DFT results

RbIn4I5 in I4/m | r2SCAN+SOC | volume: 44.1 Å³/atom
Ti7Rh in Immm | vdW-DF2 (remark: doubtful: it includes the strain energy of another functional's geometry) | formation energy: -0.18 eV/atom